Calculated properties

GaN(0001) with H background coverage around the reaction site, reaction NH3(g) + C2H5* → NH2* + C2H6(g) (exchange with a surface group; the molecule's H atom bonds to the surface group's C atom, and the rest of the molecule stays on the surface) at a surface Ga atom, H on three top atoms in four, a neighbouring Ga bears H, 1.05 nm² cell by rev-vdW-DF2//r²SCAN+rVV10 (remark: not checked against measurements; the barrier may be largely the molecule's release from another site) => barrier height referenced to the adsorbed state 1.48 eV, transition-state energy relative to the separated reactants -0.24 eV, energy barrier of the reverse surface reaction, from adsorbed products 0.35 eV
Cl-terminated α-cristobalite SiO2(101) (4.9 Cl nm⁻²), etch step (*O)SiCl3 + HCl(g) → *OH + SiCl4(g) (HCl breaking the last Si-O back bond; once the site has reacted with 2 HCl), 1.63 nm² cell by HSE06-D3(BJ)//r²SCAN+rVV10 (remark: r2SCAN+rVV10 missed its lab check on barriers) => E_act (adsorbed reactants → TS) 1.47 eV, transition-state energy relative to the separated reactants 1.24 eV, backward activation energy E_a,b (adsorbed products as reference) 1.20 eV, effective activation energy E_a,eff (largest rise from any state to any subsequent state, desorption included) 1.47 eV
hydroxylated rutile SnO2(110) with 4.7 terminal OH and 4.7 μ-OH per nm², reaction O-H* + Sn(hmds)2 → O-Sn(hmds)* + SiMe3(NHSiMe3) (first ligand exchange; hmds = bis(trimethylsilyl)amido), 1.29 nm² cell by HSE06-D3(BJ)//r²SCAN+rVV10 (remark: r2SCAN+rVV10 missed its lab check on barriers; crowded by its periodic images; other bonds change too; sensitive to the slab's thickness) => barrier height referenced to the adsorbed state 0.45 eV, transition-state energy relative to the separated reactants -0.89 eV, energy barrier of the reverse surface reaction, from adsorbed products 1.09 eV
InSb(110) clean surface, reaction Ga(C2H5)3(g) → Ga(C2H5)2* + C2H5* (dissociative adsorption; Ga(C2H5)2 goes to the Sb atom and C2H5 to the In atom) at two bonded surface atoms (bare In and bare Sb), 1.80 nm² cell by ωB97M-V//r²SCAN+rVV10 (remark: r2SCAN+rVV10 missed its lab check on barriers) => barrier height referenced to the adsorbed state 0.30 eV, transition-state energy relative to the separated reactants -0.67 eV, reverse activation barrier E_a(rev) 0.46 eV, overall energy barrier (largest rise from any state to a later one) 0.30 eV
fivefold-coordinated site on GaF3(01-12), ligand transfer F* + SiCl3(CH3) → Cl* + SiFCl2(CH3), which hands Cl to a top Ga atom (originally bonded to 5 F), 2.01 nm² cell by rev-vdW-DF2//r²SCAN+rVV10 (remark: r2SCAN+rVV10 missed its lab check on barriers) => E(TS) − E(adsorbed state) 0.44 eV, transition-state energy relative to the separated reactants -0.26 eV, transition-state energy relative to the adsorbed products 0.85 eV
(0001) surface of β-Si3N4 covered with NH2 (6.0 nm⁻²) and NH (6.0 nm⁻²), reaction N-H* + SiMe2Cl2 → N-SiMe2Cl* + HCl (first ligand exchange), 1.50 nm² cell by rev-vdW-DF2//r²SCAN+rVV10 (remark: r2SCAN+rVV10 missed its lab check on barriers) => E_act (adsorbed reactants → TS) 0.69 eV, transition-state energy relative to the separated reactants 0.27 eV
otherwise H-covered 4H-SiC(000-1) with bilayer steps, reaction H(g) + CH3* → CH4(g) (abstraction by a radical) at a surface Si atom at a step's edge, a neighbouring Si bears H, 2.62 nm² cell by ωB97M-V//r²SCAN+rVV10 (remark: r2SCAN+rVV10 missed its lab check on barriers) => barrier height referenced to the adsorbed state 1.04 eV, transition-state energy relative to the separated reactants 1.07 eV, energy barrier of the reverse surface reaction, from adsorbed products 2.11 eV, E_a,overall incl. desorption (largest energy increase from any state to a later one) 1.07 eV
MgO (100) surface, no adsorbates, ligand transfer O* + Hacnac → O-H* + acnac* (acnac = 4-iminopent-2-en-2-olate), which hands acnac to a top Mg atom (originally bonded to 5 O), 1.41 nm² cell by RPBE//r²SCAN+rVV10 (remark: not checked against measurements; the ligand ends on another atom) => E(TS) − E(adsorbed state) 0.40 eV, transition-state energy relative to the separated reactants 0.46 eV, barrier height for the reverse reaction 0.12 eV, overall barrier (largest rise from any state to a later one) 0.46 eV
clean monoclinic HfO2(001) surface, etch step *HfCl + HCl(g) → *HfCl-Cl + H (on 1 O), where Cl is shared with Hf (HCl splitting its H-Cl bond; once the site has reacted with 1 HCl), 1.06 nm² cell by rev-vdW-DF2//r²SCAN+rVV10 (remark: not checked against measurements; the surface is metastable, as it has a lower form) => E(TS) − E(adsorbed state) 0.09 eV, transition-state energy relative to the separated reactants -0.12 eV, barrier height for the reverse reaction 0.75 eV, overall barrier (largest rise from any state to a later one) 0.09 eV
amorphous SiBCN with 8% H (modelled as Si28B24N54C8H10), reaction B-N + CH3OH → B-OCH3 + H-N of one molecule with one B-N bond, at the bond with the lowest transition state found by rev-vdW-DF2 on r²SCAN+rVV10 geometries (remark: barely checked against measurements; the glass is a bond-switching model; this glass's gap and easiest reactions may be those of defects; probably about 0.2 eV too low, to judge by coupled cluster on molecules; the molecule may have easier ways to react; the attacked bond doesn't fully break) => transition-state energy above the molecule's lowest state beside the bond -0.01 eV
hydroxylated beta-Ga2O3 (010) surface with 5.8 terminal and 5.8 bridging OH groups per square nanometre, reaction O-H* + Ga(NMe2)3 → O-Ga(NMe2)2* + HNMe2 (first ligand exchange), 1.37 nm² cell by ωB97M-V//r²SCAN+rVV10 (remark: r2SCAN+rVV10 missed its lab check on barriers; a higher saddle may lie on the way; the saddle covers only a later part of the step) => activation energy from the start of the reaction path 0.28 eV, transition-state energy relative to the separated reactants -1.72 eV, E_a,overall incl. desorption (largest energy increase from any state to a later one) 0.28 eV
β-ZrF4(100), ligand transfer F* + Zn(CH3)2 → CH3* + ZnF(CH3), which hands CH3 to a top Zr atom (originally bonded to 6 F), 1.54 nm² cell by RPBE//r²SCAN+rVV10 (remark: r2SCAN+rVV10 missed its lab check on barriers; the saddle covers only part of the step; the saddle may be that of another motion) => E(TS) − E(adsorbed state) 0.04 eV, transition-state energy relative to the separated reactants 0.60 eV, transition-state energy relative to the adsorbed products -0.03 eV, E_a,overall (largest rise from any state to a later one, incl. desorption) 1.38 eV
Si(100)-(2×1), with one F on each dimer atom, etch step (*O)(*Si)(*SiF)SiF + HF(g) → (*O)(*Si)SiF2 + *SiHF (HF breaking the Si-Si dimer bond; O inserted in one of its back bonds), 1.18 nm² cell by HSE06-D3(BJ)//r²SCAN+rVV10 with a CCSD(T) cluster correction (remark: r2SCAN+rVV10 missed its lab check on barriers) => E_act (adsorbed reactants → TS) 1.87 eV
hydroxylated α-Al2O3 (0001) with a bridging OH density of 15.3 nm⁻², reaction O-H* + TaF5 → O-TaF4* + HF (first ligand exchange), 1.37 nm² cell by rev-vdW-DF2//r²SCAN+rVV10 (remark: r2SCAN+rVV10 missed its lab check on barriers) => E_act (adsorbed reactants → TS) 0.72 eV, transition-state energy relative to the separated reactants -1.05 eV, reverse energy barrier from the product state before desorption 1.01 eV, overall ΔE‡ including the desorption step (greatest rise from any state to any that follows it) 0.72 eV
otherwise H-covered diamond(111), reaction BH2* → BH* + H* (decomposition of an adsorbed fragment; the group's H moves to a surface C atom that is two bonds from its site) at two neighbouring top atoms (C-BH2 and bare C), 0.88 nm² cell by HSE06-D3(BJ)//r²SCAN+rVV10 with a CCSD(T) cluster correction (remark: r2SCAN+rVV10 missed its lab check on barriers) => barrier height ΔE‡ 1.11 eV, reverse activation barrier E_a,r 1.09 eV
clean w-ZnO(10-10), etch step (*Cl)2(*O)2(*OH)Zn → the surface without it + ZnCl2(g) (ZnCl2 leaving; once the site has reacted with 2 HCl), 1.34 nm² cell by r²SCAN+rVV10 (remark: not checked against measurements; a higher saddle may lie on the way; the products lie above the transition state; the saddle covers only part of the step; the saddle may be that of another motion) => kinetic barrier 1.30 eV, effective activation energy E_a,eff (largest rise from any state to any subsequent state, desorption included) 3.37 eV
Ge(001)-(2×1):Cl surface, apart from the reacting sites, reaction C2H2(g) → C2H2* (addition to dangling bonds; one C atom bonds to each site) at the two atoms of one dimer (bare Ge and bare Ge), 2.56 nm² cell by r²SCAN+rVV10 (remark: this method missed its lab check on barriers) => barrier height referenced to the adsorbed state 0.26 eV, transition-state energy relative to the separated reactants -0.63 eV, reverse activation barrier E_a(rev) 1.63 eV
bare bixbyite Y2O3(111), ligand transfer O* + NbCl5 → O-NbCl4* + Cl*, which hands Cl to a top Y atom (originally bonded to 5 O), 1.94 nm² cell by rev-vdW-DF2//r²SCAN+rVV10 (remark: not checked against measurements; a higher saddle may lie on the way; the ligand ends on another atom) => E(TS) − E(adsorbed state) 1.57 eV, transition-state energy relative to the separated reactants -2.07 eV, barrier height for the reverse reaction 1.79 eV
clean monoclinic WO3(001) surface, etch step CF4(g) → CF3 (on 1 O) + F (on 1 W) (CF4 breaking its C-F bond), 1.08 nm² cell by r²SCAN+rVV10 (remark: not checked against measurements; a lower path may exist) => E(TS) − E(adsorbed state) 2.53 eV, transition-state energy relative to the separated reactants 2.12 eV, reverse barrier height referenced to an intermediate 2.76 eV, overall barrier (largest rise from any state to a later one) 2.53 eV
otherwise adsorbate-free GaSb(110) surface, reaction H* + H* → H2(g) (recombinative desorption) at two bonded surface atoms (Ga-H and Sb-H), 1.58 nm² cell by HSE06-D3(BJ)//r²SCAN+rVV10 (remark: r2SCAN+rVV10 missed its lab check on barriers) => forward reaction barrier, E_a,fwd 1.22 eV, energy barrier of the reverse surface reaction, from adsorbed products 1.29 eV
(10-14) facet of NiCl2, ligand transfer Cl* + Sn(acac)2 → acac* + SnCl(acac), which hands acac to a top Ni atom (originally bonded to 5 Cl), 1.44 nm² cell by r²SCAN+rVV10 (remark: this method missed its lab check on barriers; a lower path may exist; crowded by its periodic images; no saddle was found; the barrier may be largely the molecule's release from another site) => E(TS) − E(adsorbed state) 1.25 eV
α-AlF3(11-20), ligand transfer F* + Hhfac → hfac* + HF, which hands hfac to a top Al atom (originally bonded to 5 F), 1.39 nm² cell by r²SCAN+rVV10 (remark: this method missed its lab check on barriers) => E(TS) − E(adsorbed state) 1.34 eV, transition-state energy relative to the separated reactants -0.55 eV, transition-state energy relative to the adsorbed products 0.40 eV
(110) facet of MgF2, ligand transfer F* + AlCl2(CH3) → Cl* + AlFCl(CH3), which hands Cl to a top Mg atom (originally bonded to 5 F), 1.58 nm² cell by ωB97M-V//r²SCAN+rVV10 (remark: r2SCAN+rVV10 missed its lab check on barriers; no saddle was found; the ligand ends on another atom) => E(TS) − E(adsorbed state) 2.38 eV
clean Si0.5Ge0.5(100) p(2×2) with asymmetric dimers, etch step CH3Cl(g) → CH3 (on 1 Ge) + Cl (on 1 Si) (CH3Cl breaking its C-Cl bond), 1.22 nm² cell by rev-vdW-DF2//r²SCAN+rVV10 (remark: not checked against measurements; one random arrangement of the alloy) => E_act (adsorbed reactants → TS) 0.20 eV, transition-state energy relative to the separated reactants -0.33 eV, backward barrier 2.11 eV, overall energy barrier (largest rise from any state to a later one) 0.20 eV